HSE06 run on HfO2 [Pca2_1, No. 29], Sr_{Hf}-Y_{Hf} pair, charge 0, spin 1/2, about C1 symmetry, nucleus: O with 3 Hf at 2.06 to 2.22 Å and 1 O at 2.33 Å, 2.33 Å from the atom with the most spin (remark: a lower, rearranged state exists; the electron may be partly the host's own) finished: net p spin on the atom (in its PAW sphere) = 0.199 electrons
HSE06 run on alpha-Al2O3 [R-3c, No. 167], Ca_{Al}-F_{O} pair, charge +2, spin 1, about C1 symmetry, nucleus: O with 3 Al at 1.86 to 1.96 Å, 1 O at 2.13 Å and 1 Ca at 2.14 Å, 2.13 Å from the atom with the most spin, mean of 2 alike finished: net p spin on the atom (in its PAW sphere) = 0.373 electrons
HSE06 run on AlN, Ga_{Al}-N_{i} pair, charge +1, spin 1, about Cs symmetry, nucleus: N with 1 N at 1.27 Å, 1 Al at 1.90 Å and 1 Ga at 1.96 Å, part of the defect and with the most spin finished: net p spin on the atom (in its PAW sphere) = 0.573 electrons
HSE06 run on wurtzite GaN [P63mc], Ag on Ga's site, charge 0, spin 1, about Cs symmetry, nucleus: N with 3 Ga at 1.89 to 1.92 Å and 1 Ag at 2.13 Å, 3.49 Å from the atom with the most spin, mean of 2 alike finished: net p spin on the atom (in its PAW sphere) = 0.126 electrons